Computed values

Mg2HgZnTe4 (Pmm2), under biaxial strain of +0.8% in the (100) plane; r²SCAN; E_strained − E_unstrained: 0.948 meV/atom; average in-plane stress (tensile positive): 0.574 GPa
Co2PtNiAlSi (I212121), under biaxial strain of -1% in the (100) plane; PET-OMAD-S (machine-learned potential); E_strained − E_unstrained: 2.028 meV/atom; average in-plane stress (tensile positive): -2.476 GPa
γ-TeO2, -3.6% strain applied along the [100] axis; AM05; E_strained − E_unstrained: 3.655 meV/atom; σ_uniaxial (tensile > 0): -1.735 GPa
Ga2SSe2 (Imm2), under biaxial strain of -1% in the (001) plane; DFT-LDA; E_strained − E_unstrained: 1.348 meV/atom; average in-plane stress (tensile positive): -0.891 GPa
BaCaS2 (R-3m), under biaxial strain of +1.6% in the (0001) plane; r²SCAN; E_strained − E_unstrained: 3.862 meV/atom; average in-plane stress (tensile positive): 1.364 GPa
RbSrCO3F (P-6m2), under biaxial strain of +2% in the (10-10) plane; PET-OMAD-S (machine-learned potential); E_strained − E_unstrained: 3.523 meV/atom; average in-plane stress (tensile positive): 1.644 GPa
InAlSe2Te (Cm), +1.6% biaxial strain in the (001) plane, other dimensions held; r2SCAN+D3(BJ); E_strained − E_unstrained: 5.251 meV/atom; average in-plane stress (tensile positive): 1.961 GPa
Ge4Sn2S4TeSe (Cm), under biaxial strain of -1.5% in the (001) plane; r²SCAN (remark: doubtful: it relaxed to a cell whose proportions differ from the given one's by over 8%); E_strained − E_unstrained: 2.206 meV/atom; average in-plane stress (tensile positive): -1.033 GPa
B2NP (Pmn21), +5.4% shear deformation between [100] and [010]; GGA-PBEsol; E_strained − E_unstrained: 16.09 meV/atom; shearing stress (τ): 10.98 GPa
AgCuHgGeSe4 (I-4), under biaxial strain of -1% in the (100) plane; DFT-LDA; E_strained − E_unstrained: 0.542 meV/atom; average in-plane stress (tensile positive): -0.378 GPa
stannite-type Cu2CdGeTe4, +0.8% strain applied along the [001] axis; r²SCAN; E_strained − E_unstrained: 0.217 meV/atom; σ_uniaxial (tensile > 0): 0.306 GPa
Ba3Zr2PbO9 (P-3m1), under biaxial strain of -1.5% in the (0001) plane; r²SCAN; E_strained − E_unstrained: 6.185 meV/atom; average in-plane stress (tensile positive): -4.433 GPa